With r²SCAN, we obtain for an O atom (bonded to 2 Ga and 2 Zn; to 1 Ga and 2 Zn without the defect; 3.22 Å from the defect) at an O vacancy (charge +2; the missing O was bonded to 3 In and 1 Ga; nearest metals Ga at 2.1 Å, In at 2.3 Å, In at 2.4 Å, In at 2.5 Å and Zn at 3.1 Å) in amorphous form of InGaZnO₄ (remark: such values missed their lab check; a learned potential made the glass; includes a lasting rearrangement of the glass) a ¹⁷O quadrupole coupling constant (C_Q) of 3.19 MHz and an asymmetry parameter of the nuclear quadrupole interaction of 0.52.
With r²SCAN, we obtain for an O atom (bonded to 2 In and 2 Ga; 3.67 Å from the defect) at an O vacancy holding two H (charge +2; as one H on metal and a hydroxyl; the missing O was bonded to 3 In and 1 Ga; nearest metals In at 2.1 Å, Ga at 2.1 Å, In at 2.4 Å, In at 2.6 Å and In at 3.3 Å) in amorphous indium-gallium oxide (2:1 In:Ga) (remark: such values missed their lab check; a learned potential made the glass) a ¹⁷O quadrupole coupling constant (C_Q) of -1.73 MHz and an asymmetry parameter of the nuclear quadrupole interaction of 0.35.
With r²SCAN, we obtain for an O atom (bonded to 1 In, 1 Ga and 2 Zn; 3.35 Å from the defect) at an O vacancy (charge 0; the missing O was bonded to 1 Ga and 3 Zn; nearest metals Ga at 1.4 Å, Zn at 1.7 Å, Zn at 2.0 Å, Zn at 2.2 Å and In at 2.9 Å) in non-crystalline In–Ga–Zn oxide with [In]:[Ga]:[Zn] = 1:1:2 (remark: such values missed their lab check; a learned potential made the glass) a ¹⁷O quadrupole coupling constant (C_Q) of 1.79 MHz and an asymmetry parameter of the nuclear quadrupole interaction of 0.79.
Calculations on an O atom (bonded to 3 In and 1 Zn; 2.28 Å from the defect) at interstitial H (charge +1; as a hydroxyl; nearest metals Zn at 2.5 Å, In at 2.6 Å, In at 2.6 Å, Zn at 2.6 Å and Zn at 2.9 Å) in amorphous indium-zinc oxide (1:1 In:Zn) with HSE06 on r2SCAN geometries (remark: such values missed their lab check; a learned potential made the glass; includes a lasting rearrangement of the glass) yield a ¹⁷O quadrupole coupling constant (C_Q) of -1.94 MHz.
Calculations on an O atom (bonded to 2 Ga and 1 Zn; 3.79 Å from the defect) at interstitial H (charge -1; as a hydroxyl; nearest metals Zn at 2.4 Å, Zn at 2.5 Å, Zn at 2.8 Å, In at 2.9 Å and Ga at 2.9 Å) in non-crystalline In–Ga–Zn oxide with [In]:[Ga]:[Zn] = 1:3:2 with LAK on r2SCAN geometries (remark: such values missed their lab check; a learned potential made the glass; metals trap two of the electrons, and in HSE06 such forms are almost never as stable as charge +1) yield a ¹⁷O quadrupole coupling constant (C_Q) of 4.27 MHz.
With r2SCAN with semicore states, we obtain for an O atom (bonded to 3 In and 1 Ga at 2.10 to 2.19 Å) in amorphous indium-gallium oxide (3:1 In:Ga) (quenched structure 4, no defects) (remark: such values missed their lab check; a learned potential made the glass) a ¹⁷O quadrupole coupling constant (C_Q) of -1.48 MHz.
Calculations on an O atom (bonded to 2 Ga and 1 Zn; 2.63 Å from the defect) at an O vacancy holding one H (charge -1; as H on metal; the missing O was bonded to 3 Ga; nearest metals Ga at 1.6 Å, Ga at 1.8 Å, Ga at 2.1 Å, Ga at 3.4 Å and Ga at 3.4 Å) in amorphous gallium-zinc oxide (5:1 Ga:Zn) with HSE06 on r2SCAN geometries (remark: such values missed their lab check; a learned potential made the glass; metals trap two of the electrons, and in HSE06 such forms are almost never as stable as charge +1) yield a ¹⁷O quadrupole coupling constant (C_Q) of 4.57 MHz.
With HSE06 on r2SCAN geometries, we obtain for an O atom (bonded to 2 Ga and 2 Zn at 1.89 to 2.17 Å) in non-crystalline In–Ga–Zn oxide with [In]:[Ga]:[Zn] = 2:2:1 (quenched structure 6, no defects) (remark: such values missed their lab check; a learned potential made the glass) a ¹⁷O quadrupole coupling constant (C_Q) of 4.41 MHz.
With HSE06 on r2SCAN geometries, we obtain for an O atom (bonded to 3 In and 1 Ga; 3.38 Å from the defect) at an O vacancy holding two H (charge 0; as two H on metals; the missing O was bonded to 2 In and 2 Zn; nearest metals Zn at 2.0 Å, In at 2.1 Å, In at 2.2 Å, Zn at 2.5 Å and Zn at 3.4 Å) in non-crystalline In–Ga–Zn oxide with [In]:[Ga]:[Zn] = 2:1:1 (remark: such values missed their lab check; a learned potential made the glass) a ¹⁷O quadrupole coupling constant (C_Q) of -3.71 MHz.
Calculations on an O atom (bonded to 2 In and 2 Zn at 1.98 to 2.32 Å) in non-crystalline In–Ga–Zn oxide with [In]:[Ga]:[Zn] = 1:1:4 (quenched structure 3, no defects) with HSE06 on r2SCAN geometries (remark: such values missed their lab check; a learned potential made the glass) yield a ¹⁷O quadrupole coupling constant (C_Q) of 1.64 MHz.
With r2SCAN with semicore states, we obtain for an O atom (bonded to 2 In and 2 Ga at 1.88 to 2.41 Å) in amorphous In-Ga-Zn oxide (In:Ga:Zn = 1:2:1) (defect-free, quenched sample 2) (remark: such values missed their lab check; a learned potential made the glass) a ¹⁷O quadrupole coupling constant (C_Q) of 3.46 MHz.
Calculations on an O atom (bonded to 3 Ga; 2.71 Å from the defect) at interstitial H (charge -1; as a hydroxyl; nearest metals Ga at 2.4 Å, Ga at 2.4 Å, In at 2.5 Å, In at 2.6 Å and Ga at 3.0 Å) in amorphous indium-gallium oxide (1:5 In:Ga) with HSE06 on r2SCAN geometries (remark: such values missed their lab check; a learned potential made the glass; metals trap two of the electrons, and in HSE06 such forms are almost never as stable as charge +1) yield a ¹⁷O quadrupole coupling constant (C_Q) of 5.60 MHz.